3C-silicon carbide, tellurium-vacancy pair (TeSi–VSi), lowest-energy structure on the migration pathway
functional: DFT (r2SCAN)
remark: depends on the cell's size; not checked against measurements
relaxation volume of the defect with charge 0: -1.7 Å3

rock-salt TaC [Fm-3m], S on Ta's site
functional: RPBE
remark: not checked against measurements
trace of the relaxation volume tensor: 0.0 Å3
dE_f/dε for biaxial strain in the (001) plane, tension positive: -1 meV/%
strain derivative of the defect formation energy under uniaxial tension along [100]: 0 meV/%

wurtzite aluminum nitride [P6_3mc], hafnium-zinc pair (HfAl–ZnAl), lowest formation energy configuration for each q
functional: DD-r2SCAN
remark: not checked against measurements
V_rel (q = +1, EF = VBM): 11.9 Å3
Ω_rel for q = +1 with EF at the conduction-band minimum: 18.9 Å3
biaxial strain coefficient of the formation energy ((001) plane, tensile strain positive) in charge state +1, Fermi energy at the valence-band maximum: -248 meV/%
strain sensitivity of the defect formation energy under [100] uniaxial tensile stress, signed minimum over orientations (q = +1, Fermi level at VBM): -89 meV/%
upper limit over orientations of the formation energy vs. tensile strain slope, uniaxial stress along [100], charge +1, Fermi energy at the valence band edge: -88 meV/%

α-quartz silica [P3_221], aluminum-arsenic pair (AlSi–AsSi), lowest formation energy configuration for each q
functional: HSEsol
remark: not checked against measurements
relaxation volume of the defect with charge 0: 3.8 Å3
biaxial strain coefficient of the formation energy, (001) plane, tensile strain positive, charge state q = 0: -13 meV/%
strain derivative of the defect formation energy for uniaxial stress along [100] (tensile strain positive), charge state 0, minimum over defect orientations: -20 meV/%
dE_f/dε for uniaxial stress ∥ [100] (ε > 0 in tension, q = 0, max. over orientations): 14 meV/%